Calculated properties

At the r2SCAN meta-GGA level, Ca5Mg4 (I4/mmm) shows a plasma frequency ωp of 3.33 eV, a root-mean-square Fermi velocity of 4.55 ×10⁵ m/s, a bulk resistivity × electron mean free path of 21.8 ×10⁻¹⁶ Ω m², a plasma frequency along the direction where it is lowest of 3.21 eV, a maximum Drude plasma frequency of 3.40 eV and a ρλ along the most favorable axis of 21.0 ×10⁻¹⁶ Ω m².

According to r2SCAN meta-GGA, Ba3Zn4Al4 (I-43m) has a magnitude of the Zn quadrupole coupling constant of 4.29 MHz, a highest-frequency Zn NQR line of 1.29 MHz, an Al-site Vzz of 0.93 ×10²¹ V/m², an EFG asymmetry (Al) of 0.00, a magnitude of the Al quadrupole coupling constant of 3.28 MHz and a highest-frequency Al NQR line of 0.984 MHz.

According to r2SCAN shifted to the HSE06 gap, Y3BiS6 (P21/m) has a long-wavelength limit of the optical refractive index n∞ of 2.71, an electronic contribution to the dielectric constant of 7.33, a refractive index at 589 nm of 2.95, a double refraction at long wavelengths of 0.067, a 589 nm birefringence of 0.096 and an absorption threshold for vertical transitions at α = 1 μm⁻¹ of 2.87 eV.

According to r2SCAN+rVV10, Cs2MnTiTe4 (Fddd) has a local magnetic moment on Mn of 4.24 Bohr magnetons and a local magnetic moment on Ti of 0.28 Bohr magnetons.

At the r2SCAN meta-GGA level, RbNa8Ga3P6 (Pnma) shows a Ga–P nearest-neighbor distance of 2.24 Å, a Na–P nearest-neighbor distance of 2.90 Å, a Na–Ga nearest-neighbor distance of 3.16 Å and a Rb–P nearest-neighbor distance of 3.48 Å.

At the r2SCAN meta-GGA level, Y2Sc5Ni2 (Cmce) shows a magnetic moment of 0.24 Bohr magnetons per atom.

At the HSE06 hybrid DFT level, K3Ho2ScO6 (C2/m) (remark: 4f levels left out) shows a calculated electronic band gap of 5.48 eV.

According to r2SCAN meta-GGA, MgHf2ZrN (P4/mmm) has a plasma frequency ωp of 3.89 eV, a root-mean-square Fermi velocity of 4.22 ×10⁵ m/s, a bulk resistivity × electron mean free path of 14.5 ×10⁻¹⁶ Ω m², a plasma frequency along the direction where it is lowest of 3.69 eV, a maximum Drude plasma frequency of 4.27 eV and a ρλ along the most favorable axis of 12.2 ×10⁻¹⁶ Ω m².

At the r2SCAN meta-GGA level, La2Pt8Sn (Amm2) shows a Pt–Sn nearest-neighbor distance of 2.47 Å, a shortest Pt–Pt bond length of 2.66 Å and a La–Pt nearest-neighbor distance of 3.03 Å.

At the r2SCAN meta-GGA level, LiAlB2O5 (C2/c) shows a bulk modulus B0 of 61 GPa.

According to r2SCAN meta-GGA, Zr3Mn8Zn (P3m1) has an average QTAIM charge of Zr of 1.20 e, an average QTAIM charge of Mn of -0.42 e and an average QTAIM charge of Zn of -0.26 e.

According to r2SCAN meta-GGA, La2O3-type U2N3 has a real part of the dielectric function at 633 nm of 8.4 and an imaginary dielectric function ε2(633 nm) of 3.7.

According to r2SCAN meta-GGA, FrNaPbF6 (P312) has an electron effective mass in the ab plane of 1.2 m0 and a me*[001] of 1.3 m0.

According to r2SCAN meta-GGA, TaAuZn2 (P4/mmm) has a 5d orbital population per Ta atom (occupied states) of 4.5, an occupied Ta 5d band center relative to the Fermi level of -2.16 eV, a 5d orbital population per Au atom (occupied states) of 9.8, an occupied Au 5d band center relative to the Fermi level of -5.07 eV, a 3d orbital population per Zn atom (occupied states) of 9.9 and an occupied Zn 3d band center relative to the Fermi level of -7.61 eV.

At the r2SCAN meta-GGA level, TiV2Mo2 (Cmcm) shows a magnetic moment of 0.05 Bohr magnetons per atom.

At the r2SCAN meta-GGA level, Sr2Ag2F7 (C2/m) shows a largest sphere-integrated spin magnetic moment of 0.29 Bohr magnetons.

At the r2SCAN meta-GGA level, Mg2MnSc2S6 (C2/m) shows a C46 of 2.3 GPa.

At the r2SCAN meta-GGA level, Hf4RuZn3 (P4/mmm) shows an average interband ε₂ between 800 and 2500 nm of 30.

According to r2SCAN meta-GGA, HfAl7 (Fm-3m) has an average Bader volume per Hf atom of 16.7 Å^3 and an average Bader volume per Al atom of 16.6 Å^3.

According to r2SCAN meta-GGA, Ru4Ga3Ge (Pmmm) has a bulk modulus B0 of 226 GPa.

According to r2SCAN meta-GGA, MgFeRh2C (P4/mmm) has a 3d orbital population per Fe atom (occupied states) of 6.6, an occupied Fe 3d band center relative to the Fermi level of -3.12 eV, a 4d orbital population per Rh atom (occupied states) of 8.3, an occupied Rh 4d band center relative to the Fermi level of -3.07 eV, a 2p orbital population per C atom (occupied states) of 3.4 and an occupied C 2p band center relative to the Fermi level of -5.87 eV.

At the r2SCAN meta-GGA level, Cu3Ag (Pmmm) shows a C11 of 209 GPa, a C12 of 131 GPa, a C13 of 96.0 GPa, a C22 of 152 GPa, a C23 of 138 GPa and a C33 of 177 GPa.

At the r2SCAN+rVV10 level, BaPdBi (P-6m2) shows a calculated electronic band gap of 0.00 eV.

At the r2SCAN meta-GGA level, TiMnGa2 (P4/mmm) shows a saturation magnetisation μ_0M_s of 0.59 T and a spin polarization ratio at the Fermi level of -15 %.